First-principles data

According to DFT-r2SCAN, the (010) face of intermetallic NaCu6In6 (Immm) has a surface energy of 0.71 J/m².
At the r²SCAN+D4 level, the (001) face of HfTeSe (P21/m) shows a surface energy of 0.11 J/m².
According to DFT-r2SCAN, the (001) face of yttrium rhodium phosphide YRh3P2 (C2/m) has a surface energy of 1.75 J/m².
According to DFT-r2SCAN, the (2-10) face of barium cadmium chromium sulfide Ba17CdCr12S36 (P1) (remark: may be polar) has a surface energy of 0.65 J/m².